Computed values

VMoMnFeAl (R3m); DFT (r2SCAN); maximum integrated spin magnetization within an atomic sphere: 3.25 μB
C16H18N2O3S (No. 2); r2SCAN+rVV10 shifted to the HSE06 gap; long-wavelength refractive index: 1.77; ε_inf: 3.14; 589 nm refractive index: 1.82; birefringence in the long-wavelength limit: 0.313; birefringence value (Δn) at λ = 589 nm: 0.369; constringence: 19
Li3Pd2Ga3 (No. 160); DFT (r2SCAN); CIELAB lightness L*: 82; CIELAB a* (+ red, − green): 6; yellowness (b*): 15; chroma C*: 16
CuGeSe3 (No. 12); r2SCAN+rVV10; magnitude of the Ge quadrupole coupling constant: 7.66 MHz; highest nuclear quadrupole resonance frequency of germanium: 1.27 MHz